{"compound": "O vacancy with added H and OH near the interface of amorphous SiO2 on amorphous InGaZnO4 (model 2)", "system": "depth in a-SiO2 = 5.7 Å, relative to interface 1", "method": "HISS", "remark": "one site in one model; a lower structure may be missing; not checked against measurements", "passivation reaction energy (negative if exothermic) exchanging atoms with H2 molecules and O2 molecules (Fermi level at mid-gap of amorphous InGaZnO4) [eV]": -3.91, "passivation reaction energy (negative if exothermic) from H2O (Fermi level at mid-gap of amorphous InGaZnO4) [eV]": -1.15}